Relaxed structures from a DFT study of a Ga vacancy near the interface of SiO2 on the polar faces of GaN

They can include metastable forms and reference structures, such as a clean host or a free molecule. Learned potentials proposed many of the starting structures, and made any amorphous part.

A periodic cell (Ga78H6N75O73Si33, charge -2, net moment 1 μB), relaxed in HSE06:
265
Lattice="11.4786 0 0 -0.4415 11.4701 0 0.483 -0.349 25.1699" pbc="T T T"
N 2.283 8.865 0.409
N 8.463 7.225 0.494
N 4.601 11.156 0.574
N 9.379 4.203 0.695
N 6.253 4.902 0.72
N 3.214 5.753 0.694
N 0.115 6.498 0.725
N 5.406 8.042 0.676
N 10.701 9.583 0.84
N 7.713 10.396 0.812
N 1.895 0.472 0.855
N 10.313 1.206 0.92
N 7.194 1.951 0.908
N 1.014 3.485 0.865
N 4.114 2.747 0.979
Ga 4.07 9.374 1.136
Ga 8.006 5.462 1.271
Ga 1.884 7.069 1.273
Ga 10.239 7.751 1.286
Ga 1.022 10.099 1.333
Ga 6.761 0.135 1.396
Ga 3.729 0.907 1.366
Ga 8.974 2.455 1.449
Ga 11.12 4.755 1.374
Ga 4.996 6.232 1.422
Ga 7.189 8.575 1.382
Ga 0.566 1.72 1.516
Ga 2.772 4.029 1.461
Ga 9.432 10.901 1.516
Ga 5.883 3.23 1.551
N 3.877 9.53 3.082
N 1.899 7.042 3.249
N 7.342 8.595 3.22
N 6.764 0.129 3.348
N 3.683 0.905 3.341
N 11.143 4.724 3.328
N 8.063 5.5 3.251
N 4.945 6.132 3.262
N 10.28 7.764 3.261
N 1.012 10.076 3.289
N 0.586 1.681 3.43
N 8.959 2.45 3.398
N 2.741 3.971 3.385
N 9.429 10.879 3.43
N 5.886 3.184 3.455
Ga 3.268 5.79 3.943
Ga 0.128 6.522 3.908
Ga 8.459 7.293 3.919
Ga 2.323 8.787 3.947
Ga 10.718 9.539 3.94
Ga 1.917 0.38 3.964
Ga 10.291 1.18 4.029
Ga 7.197 1.905 4.012
Ga 4.092 2.711 3.997
Ga 0.997 3.479 4.002
Ga 9.361 4.261 3.964
Ga 6.284 5.061 3.967
Ga 7.625 10.271 3.963
Ga 4.578 11.105 3.979
N 1.897 0.382 5.923
N 0.994 3.461 5.939
N 9.371 4.247 5.921
N 6.308 4.998 5.932
N 3.223 5.757 5.902
N 0.134 6.521 5.888
N 8.513 7.275 5.903
N 2.347 8.828 5.898
N 10.745 9.557 5.903
N 7.643 10.327 5.932
N 4.545 11.094 5.932
N 10.289 1.168 5.981
N 7.178 1.911 5.955
N 4.079 2.696 5.957
N 5.423 8.052 6.135
Ga 3.657 0.896 6.543
Ga 8.939 2.456 6.531
Ga 5.864 3.226 6.54
Ga 2.755 4.003 6.543
Ga 11.146 4.735 6.523
Ga 4.992 6.299 6.54
Ga 1.919 7.031 6.5
Ga 10.263 7.786 6.522
Ga 7.161 8.537 6.536
Ga 9.407 10.817 6.532
Ga 6.765 0.117 6.559
Ga 0.595 1.672 6.558
Ga 8.044 5.521 6.577
Ga 4.135 9.288 6.562
Ga 1.015 10.076 6.557
N 1.93 7.039 8.438
N 6.769 0.133 8.527
N 3.643 0.905 8.504
N 0.608 1.664 8.524
N 8.925 2.45 8.468
N 5.849 3.218 8.503
N 2.717 4.005 8.496
N 11.14 4.712 8.477
N 10.27 7.792 8.493
N 1.011 10.089 8.543
N 9.437 10.813 8.496
N 8.035 5.505 8.561
N 4.983 6.234 8.562
N 7.232 8.56 8.562
N 4.104 9.334 8.6
Ga 10.268 1.168 9.001
Ga 4.053 2.73 9.045
Ga 0.163 6.517 8.989
Ga 7.166 1.941 9.115
Ga 9.37 4.219 9.117
Ga 5.468 8.016 9.112
Ga 2.324 8.792 9.132
Ga 4.548 11.137 9.111
Ga 1.91 0.387 9.199
Ga 0.98 3.459 9.162
Ga 6.265 4.978 9.23
Ga 3.22 5.766 9.172
Ga 8.513 7.281 9.19
Ga 10.745 9.542 9.182
Ga 7.677 10.332 9.159
N 10.238 1.18 10.888
N 3.989 2.755 10.939
N 0.219 6.515 10.864
N 7.129 1.951 11.074
N 9.357 4.198 11.064
N 3.22 5.758 11.108
N 2.362 8.792 11.089
N 7.743 10.371 11.12
N 4.537 11.152 11.106
N 0.901 3.429 11.193
N 8.515 7.262 11.189
N 5.49 8.039 11.205
N 10.793 9.486 11.235
N 1.93 0.399 11.276
N 6.221 4.947 11.262
Ga 4.134 9.325 11.389
Ga 0.447 1.579 11.649
Ga 11.103 4.835 11.586
Ga 10.349 7.603 11.632
Ga 6.797 0.155 11.686
Ga 3.745 1.038 11.701
Ga 8.923 2.408 11.651
Ga 5.723 3.116 11.703
Ga 9.539 10.901 11.663
Ga 2.717 3.993 11.776
Ga 8.022 5.442 11.764
Ga 1.891 6.996 11.775
Ga 4.917 6.272 11.932
Ga 7.26 8.616 11.861
Ga 1.096 10.026 11.905
O 10.653 5.998 13.066
O 10.936 0.291 13.183
O 4.877 2.059 13.203
H 2.703 3.901 13.307
H 1.667 6.939 13.29
O 6.651 -0.125 13.44
O 8.959 1.996 13.423
O 8.197 5.282 13.56
O 7.384 8.961 13.663
O 1.463 9.761 13.662
O 4.777 6.373 13.775
Si 9.821 0.915 14.238
Si 9.616 5.557 14.236
Si 7.061 10.375 14.384
Si 4.951 2.419 14.798
O 8.479 11.133 14.762
O 6.055 3.623 14.891
O 3.151 8.067 14.937
Si 2.371 9.481 14.94
O 10.131 4.246 15.006
O 3.527 10.63 14.977
Si 3.92 6.658 15.106
O 3.505 2.909 15.331
O 2.801 5.477 15.31
O 9.615 6.813 15.266
O 10.587 1.664 15.455
O 5.405 1.193 15.738
O 0.975 3.484 15.696
O 6.09 10.243 15.694
Si 10.888 3.181 15.94
Si 2.485 4.015 15.919
O 7.363 5.824 16.034
Si 4.727 11.074 15.972
Si 6.777 4.297 16.171
O 1.509 9.55 16.294
Si 8.515 6.925 16.428
O 4.777 6.749 16.528
O 7.904 3.283 16.714
O 8.178 8.499 16.658
O 10.479 9.858 16.849
O 5.632 4.422 17.315
O 10.349 3.305 17.483
O 2.629 4.114 17.502
Si 0.473 9.579 17.499
Si 9.002 9.637 17.481
O 4.241 10.796 17.489
O 8.089 10.958 17.68
Si 5.27 5.915 17.849
O 9.111 6.446 17.852
Si 8.818 3.183 18.054
O 0.507 8.159 18.298
O 0.89 10.791 18.506
O 6.601 6.413 18.679
O 8.555 1.802 18.829
Si 2.745 4.855 18.911
O 4.065 5.802 18.914
Si 4.868 -0.193 19.023
Si 7.997 0.298 18.994
O 9.359 9.189 18.998
O 8.363 4.35 19.092
Si 8.136 5.958 19.055
O 6.41 0.256 19.154
O 1.457 5.793 19.182
O 3.985 1.145 19.269
Si 0.981 7.287 19.585
O 2.892 3.638 19.939
Si 1.183 -0.149 20.038
O 4.009 10.034 19.998
O 2.263 8.032 20.215
O 1.643 1.385 20.261
Si 3.123 2.084 20.282
Si 9.428 10.095 20.348
O 8.141 11.061 20.332
O 8.601 6.622 20.436
O 10.68 11.106 20.444
O 11.224 7.111 20.631
Si 2.855 9.357 20.936
O 1.657 10.438 21.018
Si 9.769 7.351 21.297
O 9.504 8.942 21.452
O 3.953 2.183 21.651
O 5.333 0.048 22.338
O 3.219 8.914 22.45
Si 4.826 1.487 22.81
O 9.642 6.758 22.808
O 5.719 8.973 23.402
O 6.038 2.257 23.55
O 4.925 4.492 23.482
O 11.055 4.622 23.536
O 2.338 5.081 23.526
O 1.103 7.663 23.499
O 9.82 2.249 23.602
O 8.364 4.393 23.598
O 6.987 6.59 23.646
O 7.808 -0.235 23.743
O 1.127 1.194 23.745
O 4.29 6.924 23.784
Si 2.274 8.707 23.784
O 8.338 8.665 23.794
Ga 5.625 10.719 23.776
O 9.921 10.674 23.814
O 3.69 1.066 23.947
Ga 0.773 5.908 23.949
O 1.666 10.223 23.851
Si 9.794 3.784 24.045
Ga 6.604 4.024 23.978
Si 8.533 7.085 23.952
Ga 10.862 0.907 24.13
Si 3.785 5.401 24.085
Si 5.745 7.574 24.091
Si 8.453 10.193 24.236
Si 2.319 0.291 24.274
H 1.507 3.077 25.014
H 11.121 9.351 24.996
H 7.648 1.574 25.055
H 4.676 2.421 25.136

A periodic cell (Ga78H6N75O73Si33, charge -3), relaxed in HSE06:
265
Lattice="11.4786 0 0 -0.4415 11.4701 0 0.483 -0.349 25.1699" pbc="T T T"
N 2.278 8.888 0.407
N 8.469 7.251 0.496
N 4.611 11.183 0.563
N 9.387 4.228 0.696
N 6.259 4.93 0.716
N 3.221 5.784 0.695
N 0.118 6.525 0.731
N 5.412 8.074 0.669
N 10.71 9.614 0.847
N 7.718 10.419 0.804
N 1.905 0.498 0.863
N 10.321 1.231 0.925
N 7.203 1.98 0.9
N 1.024 3.515 0.871
N 4.12 2.773 0.98
Ga 4.074 9.411 1.239
Ga 8.012 5.489 1.268
Ga 1.894 7.107 1.274
Ga 10.244 7.784 1.287
Ga 6.761 0.16 1.389
Ga 3.745 0.924 1.384
Ga 8.979 2.48 1.448
Ga 11.128 4.783 1.379
Ga 5.007 6.276 1.421
Ga 7.177 8.601 1.389
Ga 1.04 10.122 1.361
Ga 0.577 1.747 1.517
Ga 5.889 3.258 1.545
Ga 2.785 4.063 1.468
Ga 9.435 10.924 1.519
N 3.916 9.536 3.089
N 1.909 7.087 3.244
N 7.379 8.62 3.219
N 6.762 0.162 3.339
N 11.153 4.763 3.335
N 8.08 5.529 3.25
N 4.967 6.138 3.257
N 10.294 7.795 3.264
N 0.979 10.117 3.308
N 3.688 0.984 3.35
N 0.593 1.724 3.432
N 8.966 2.484 3.397
N 2.749 4.027 3.393
N 9.42 10.917 3.435
N 5.906 3.215 3.451
Ga 1.936 0.414 3.941
Ga 3.281 5.854 3.929
Ga 0.153 6.569 3.897
Ga 8.483 7.321 3.913
Ga 2.398 8.863 3.891
Ga 10.716 9.578 3.937
Ga 7.612 10.305 3.946
Ga 4.546 11.075 3.915
Ga 10.3 1.215 4.015
Ga 7.2 1.924 4.001
Ga 4.104 2.758 3.984
Ga 1.011 3.518 3.997
Ga 9.374 4.291 3.958
Ga 6.303 5.082 3.958
N 1.913 0.431 5.912
N 1.01 3.505 5.945
N 9.387 4.283 5.923
N 6.329 5.033 5.93
N 3.238 5.811 5.898
N 0.149 6.566 5.886
N 8.534 7.31 5.91
N 2.361 8.864 5.884
N 10.748 9.599 5.913
N 7.651 10.367 5.924
N 4.558 11.132 5.912
N 10.305 1.212 5.974
N 7.199 1.948 5.952
N 4.106 2.745 5.951
N 5.444 8.084 6.192
Ga 6.767 0.154 6.536
Ga 3.684 0.938 6.503
Ga 0.61 1.71 6.538
Ga 8.956 2.491 6.527
Ga 5.89 3.262 6.532
Ga 2.784 4.051 6.513
Ga 11.16 4.787 6.508
Ga 5.009 6.329 6.529
Ga 1.931 7.081 6.492
Ga 10.283 7.824 6.519
Ga 7.184 8.579 6.521
Ga 4.144 9.332 6.521
Ga 1.04 10.116 6.51
Ga 9.41 10.868 6.511
Ga 8.061 5.556 6.569
N 6.788 0.179 8.516
N 3.677 0.958 8.477
N 0.628 1.708 8.527
N 8.952 2.488 8.473
N 5.888 3.26 8.505
N 2.764 4.059 8.464
N 11.156 4.774 8.466
N 1.929 7.076 8.453
N 10.289 7.841 8.516
N 1.043 10.139 8.502
N 9.438 10.881 8.48
N 8.059 5.54 8.562
N 5.006 6.266 8.564
N 7.251 8.609 8.557
N 4.114 9.378 8.596
Ga 10.286 1.215 9.017
Ga 4.088 2.778 9.023
Ga 0.174 6.556 9.029
Ga 1.958 0.423 9.139
Ga 7.194 1.977 9.121
Ga 1.024 3.534 9.082
Ga 9.398 4.254 9.118
Ga 5.478 8.06 9.069
Ga 2.336 8.836 9.116
Ga 10.768 9.635 9.105
Ga 4.57 11.181 9.087
Ga 6.291 5.019 9.233
Ga 3.243 5.815 9.163
Ga 8.51 7.32 9.159
Ga 7.687 10.379 9.151
N 10.303 1.229 10.938
N 4.037 2.808 10.919
N 0.171 6.565 10.954
N 7.17 1.982 11.093
N 0.983 3.52 11.069
N 9.395 4.215 11.054
N 3.23 5.821 11.1
N 2.362 8.838 11.077
N 10.825 9.61 11.122
N 7.75 10.412 11.108
N 4.555 11.197 11.076
N 8.522 7.315 11.189
N 5.497 8.079 11.199
N 1.98 0.448 11.261
N 6.263 4.999 11.28
Ga 0.57 1.71 11.408
Ga 10.329 7.807 11.395
Ga 4.143 9.37 11.351
Ga 11.142 4.821 11.633
Ga 6.806 0.185 11.694
Ga 3.793 1.093 11.696
Ga 8.964 2.439 11.704
Ga 5.764 3.16 11.692
Ga 2.761 4.049 11.744
Ga 9.531 10.94 11.687
Ga 8.085 5.473 11.765
Ga 1.895 7.049 11.802
Ga 4.93 6.318 11.931
Ga 7.251 8.667 11.861
Ga 1.103 10.083 11.884
O 4.87 2.051 13.184
O 10.707 -0.053 13.317
H 2.702 3.907 13.268
H 1.715 6.973 13.314
O 6.57 -0.171 13.428
O 11.058 5.351 13.365
O 8.974 1.931 13.452
O 8.386 5.241 13.522
O 1.4 9.691 13.632
O 7.373 8.977 13.667
O 4.748 6.351 13.779
Si 9.735 0.791 14.308
Si 9.777 5.325 14.312
Si 6.959 10.351 14.418
Si 4.919 2.383 14.787
O 6.072 3.54 14.903
Si 2.297 9.43 14.923
O 3.134 8.045 14.967
O 3.403 10.625 14.967
O 8.264 11.177 14.957
Si 3.889 6.621 15.113
O 3.463 2.893 15.279
O 9.909 4.075 15.315
O 2.756 5.446 15.315
O 9.727 6.67 15.258
O 10.611 1.52 15.474
O 5.326 1.141 15.729
O 5.933 10.145 15.677
O 0.911 3.435 15.757
Si 2.435 3.975 15.909
O 7.421 5.694 16.017
Si 4.61 11.028 15.968
Si 10.848 3.014 16.052
Si 6.8 4.188 16.198
O 1.423 9.478 16.269
Si 8.592 6.79 16.392
O 4.767 6.682 16.526
O 8.21 8.364 16.612
O 7.849 3.127 16.807
O 10.423 9.83 16.877
O 5.625 4.354 17.305
O 2.654 4.045 17.486
Si 0.425 9.547 17.501
Si 8.946 9.534 17.476
O 4.125 10.76 17.486
O 10.336 3.042 17.614
O 7.987 10.819 17.712
Si 5.27 5.844 17.842
O 9.137 6.329 17.847
Si 8.782 3.032 18.134
O 0.476 8.144 18.33
O 0.874 10.773 18.479
O 6.615 6.327 18.662
O 8.469 1.67 18.925
Si 2.731 4.799 18.89
O 4.069 5.724 18.915
Si 4.774 -0.241 19.021
Si 7.911 0.163 19.032
Si 8.149 5.866 19.049
O 9.297 9.071 18.991
O 8.363 4.254 19.126
O 1.445 5.753 19.106
O 6.325 0.148 19.164
O 3.929 1.121 19.259
Si 0.964 7.224 19.578
O 2.806 3.589 19.934
Si 1.119 -0.208 20.023
O 3.9 10.003 20
O 2.252 7.934 20.235
O 1.613 1.306 20.306
Si 3.076 2.043 20.294
Si 9.383 10 20.326
O 8.604 6.548 20.428
O 8.051 10.903 20.357
O 10.592 11.071 20.351
O 11.221 6.999 20.628
Si 2.778 9.292 20.948
O 1.521 10.309 21.001
Si 9.771 7.274 21.295
O 9.551 8.871 21.437
O 3.942 2.173 21.636
O 5.327 0.055 22.343
O 3.186 8.902 22.457
Si 4.827 1.497 22.806
O 9.629 6.727 22.816
O 5.737 8.989 23.37
O 6.043 2.282 23.519
O 4.918 4.507 23.485
O 11.067 4.635 23.538
O 2.341 5.121 23.525
O 1.069 7.697 23.511
O 9.832 2.268 23.602
O 8.366 4.396 23.595
O 6.99 6.614 23.648
O 7.81 -0.222 23.73
O 1.135 1.222 23.755
O 4.301 6.945 23.78
Si 2.255 8.728 23.811
O 8.369 8.686 23.777
O 1.675 10.258 23.843
Ga 5.622 10.727 23.788
O 9.926 10.701 23.803
O 3.692 1.102 23.948
Si 9.8 3.803 24.047
Ga 6.602 4.045 23.977
Ga 0.771 5.936 23.96
Si 8.533 7.106 23.958
Ga 10.871 0.927 24.14
Si 3.789 5.43 24.09
Si 5.747 7.607 24.096
Si 8.46 10.214 24.23
Si 2.328 0.318 24.287
H 7.659 1.602 25.047
H 1.518 3.109 25.02
H 11.133 9.38 25.003
H 4.669 2.446 25.137

A periodic cell (Ga78H6N75O73Si33, charge +1, net moment 4 μB), relaxed in HSE06:
265
Lattice="11.4786 0 0 -0.4415 11.4701 0 0.483 -0.349 25.1699" pbc="T T T"
N 2.28 8.863 0.397
N 8.461 7.207 0.487
N 4.599 11.155 0.563
N 9.38 4.196 0.699
N 6.251 4.891 0.726
N 3.214 5.749 0.691
N 0.117 6.492 0.706
N 5.403 8.033 0.683
N 1.89 0.471 0.839
N 1.009 3.481 0.844
N 10.7 9.574 0.823
N 7.717 10.379 0.824
N 10.311 1.201 0.9
N 7.196 1.941 0.895
N 4.109 2.742 0.958
Ga 4.047 9.39 1.098
Ga 8.013 5.443 1.248
Ga 1.876 7.077 1.237
Ga 10.253 7.744 1.24
Ga 7.201 8.565 1.241
Ga 3.716 0.904 1.33
Ga 11.123 4.751 1.349
Ga 4.995 6.218 1.301
Ga 1.019 10.103 1.3
Ga 6.754 0.129 1.366
Ga 8.978 2.443 1.427
Ga 2.76 4.013 1.421
Ga 0.562 1.714 1.486
Ga 5.878 3.201 1.514
Ga 9.449 10.905 1.481
N 3.879 9.523 3.075
N 4.933 6.031 3.229
N 1.895 7.053 3.236
N 10.26 7.778 3.237
N 7.433 8.601 3.178
N 6.749 0.126 3.334
N 3.673 0.908 3.32
N 11.147 4.728 3.312
N 8.064 5.494 3.252
N 1.003 10.082 3.269
N 0.582 1.683 3.409
N 8.952 2.441 3.383
N 5.87 3.19 3.431
N 2.758 3.983 3.359
N 9.415 10.858 3.409
Ga 0.119 6.519 3.901
Ga 2.297 8.807 3.937
Ga 10.729 9.547 3.943
Ga 1.907 0.385 3.957
Ga 10.292 1.181 4.02
Ga 7.197 1.906 4.007
Ga 4.08 2.695 3.998
Ga 0.992 3.474 3.991
Ga 9.385 4.235 3.961
Ga 6.359 4.972 4.003
Ga 3.166 5.774 3.967
Ga 8.542 7.222 3.958
Ga 7.636 10.363 3.989
Ga 4.555 11.126 3.968
N 1.894 0.379 5.91
N 7.175 1.907 5.94
N 4.077 2.695 5.946
N 0.994 3.46 5.92
N 9.37 4.244 5.91
N 6.312 4.992 5.933
N 3.223 5.76 5.897
N 0.132 6.519 5.871
N 8.513 7.268 5.904
N 2.345 8.825 5.885
N 10.744 9.554 5.894
N 7.636 10.323 5.927
N 4.545 11.09 5.917
N 10.287 1.163 5.963
N 5.431 8.037 6.214
Ga 8.941 2.449 6.54
Ga 11.148 4.728 6.534
Ga 1.904 7.036 6.519
Ga 10.285 7.787 6.544
Ga 6.755 0.126 6.582
Ga 3.644 0.899 6.557
Ga 0.594 1.671 6.567
Ga 5.86 3.2 6.563
Ga 2.741 3.983 6.562
Ga 8.059 5.501 6.612
Ga 4.969 6.201 6.61
Ga 7.253 8.558 6.608
Ga 4.069 9.348 6.598
Ga 1.006 10.086 6.577
Ga 9.422 10.824 6.551
N 1.929 7.04 8.437
N 6.764 0.13 8.527
N 3.643 0.896 8.502
N 0.608 1.661 8.517
N 8.921 2.447 8.462
N 5.845 3.22 8.502
N 2.716 4.003 8.496
N 11.141 4.708 8.472
N 10.265 7.791 8.491
N 1.014 10.086 8.547
N 9.435 10.804 8.493
N 8.032 5.502 8.563
N 4.985 6.251 8.56
N 7.212 8.553 8.559
N 4.119 9.316 8.563
Ga 10.271 1.168 9.017
Ga 0.157 6.512 9.008
Ga 7.166 1.941 9.137
Ga 4.049 2.722 9.068
Ga 9.375 4.212 9.135
Ga 4.545 11.135 9.142
Ga 1.907 0.391 9.233
Ga 0.973 3.451 9.193
Ga 3.204 5.761 9.195
Ga 8.521 7.272 9.219
Ga 5.462 8.019 9.213
Ga 2.325 8.789 9.157
Ga 10.747 9.537 9.216
Ga 7.679 10.343 9.184
Ga 6.269 4.968 9.262
N 10.233 1.178 10.888
N 3.987 2.754 10.946
N 0.221 6.515 10.869
N 7.124 1.952 11.078
N 9.356 4.2 11.067
N 3.222 5.759 11.11
N 2.373 8.795 11.095
N 7.743 10.366 11.121
N 4.534 11.147 11.113
N 0.893 3.422 11.206
N 8.51 7.264 11.184
N 5.483 8.048 11.223
N 10.79 9.48 11.248
N 1.93 0.403 11.28
N 6.217 4.948 11.261
Ga 4.128 9.337 11.481
Ga 11.102 4.838 11.61
Ga 6.801 0.158 11.707
Ga 3.748 1.046 11.746
Ga 0.431 1.565 11.708
Ga 8.923 2.409 11.663
Ga 5.718 3.111 11.733
Ga 10.35 7.587 11.683
Ga 9.541 10.905 11.683
Ga 2.712 3.989 11.793
Ga 8.02 5.442 11.78
Ga 1.89 6.995 11.791
Ga 7.269 8.616 11.891
Ga 1.095 10.032 11.924
Ga 4.911 6.263 11.966
O 10.621 6.043 13.053
O 10.968 0.339 13.173
O 4.876 2.049 13.202
H 2.718 3.911 13.32
H 1.661 6.938 13.302
O 6.644 -0.162 13.441
O 8.947 1.987 13.42
O 8.189 5.293 13.563
O 7.396 8.944 13.677
O 1.482 9.773 13.662
O 4.784 6.388 13.783
Si 9.83 0.929 14.247
Si 9.605 5.574 14.25
Si 7.075 10.362 14.4
O 8.508 11.117 14.72
Si 4.953 2.421 14.811
O 6.053 3.63 14.877
O 3.137 8.063 14.921
O 10.153 4.246 14.958
Si 2.384 9.491 14.951
O 3.56 10.619 14.962
Si 3.918 6.664 15.12
O 3.502 2.905 15.323
O 2.811 5.471 15.301
O 9.616 6.82 15.278
O 10.583 1.677 15.46
O 5.421 1.192 15.732
O 0.98 3.489 15.686
O 6.114 10.249 15.71
Si 10.893 3.199 15.937
Si 2.488 4.015 15.924
O 7.365 5.833 16.03
Si 4.742 11.075 15.977
Si 6.772 4.307 16.167
O 1.524 9.585 16.299
Si 8.512 6.934 16.44
O 4.774 6.767 16.532
O 7.901 3.293 16.704
O 8.183 8.51 16.663
O 10.487 9.862 16.844
O 5.62 4.434 17.301
O 10.344 3.341 17.469
O 2.627 4.115 17.505
Si 0.479 9.593 17.499
Si 9.015 9.642 17.487
O 4.24 10.806 17.487
O 8.104 10.963 17.682
Si 5.264 5.924 17.85
O 9.108 6.454 17.863
Si 8.816 3.195 18.046
O 0.524 8.165 18.284
O 0.88 10.795 18.525
O 6.595 6.418 18.681
O 8.568 1.811 18.82
Si 2.742 4.863 18.91
O 4.059 5.812 18.915
Si 4.878 -0.183 19.018
Si 8.006 0.31 18.987
O 9.383 9.198 19.007
O 8.353 4.351 19.093
Si 8.126 5.957 19.054
O 6.418 0.267 19.15
O 1.452 5.797 19.19
O 3.989 1.149 19.285
Si 0.986 7.296 19.571
O 2.891 3.651 19.945
O 4.026 10.039 19.996
Si 1.183 -0.141 20.052
O 2.26 8.038 20.227
O 1.638 1.395 20.276
Si 3.114 2.096 20.274
O 8.147 11.078 20.334
O 8.591 6.616 20.445
Si 9.428 10.105 20.354
O 10.691 11.097 20.498
O 11.225 7.14 20.627
Si 2.862 9.369 20.915
O 1.678 10.459 21.034
Si 9.764 7.367 21.267
O 9.463 8.947 21.468
O 3.938 2.204 21.661
O 5.351 0.065 22.308
O 3.227 8.93 22.449
Si 4.818 1.492 22.785
O 9.661 6.758 22.796
O 5.72 8.983 23.426
O 4.931 4.492 23.489
O 11.062 4.595 23.544
O 2.33 5.063 23.536
O 1.095 7.659 23.498
O 6.029 2.247 23.566
O 9.773 2.236 23.625
O 8.369 4.432 23.636
O 6.975 6.574 23.642
O 1.121 1.209 23.746
Si 2.26 8.715 23.746
Ga 5.623 10.737 23.737
O 7.811 -0.237 23.778
O 4.285 6.921 23.792
O 8.314 8.634 23.841
O 9.926 10.65 23.829
O 3.699 1.035 23.94
Ga 6.608 4.001 23.935
Ga 0.761 5.906 23.902
Si 8.537 7.044 23.912
O 1.626 10.215 23.858
Si 9.793 3.775 24.041
Ga 10.855 0.899 24.087
Si 3.778 5.394 24.06
Si 5.741 7.568 24.06
Si 2.311 0.288 24.247
Si 8.457 10.175 24.223
H 7.654 1.561 25.041
H 1.499 3.072 24.993
H 11.125 9.347 24.978
H 4.678 2.41 25.113
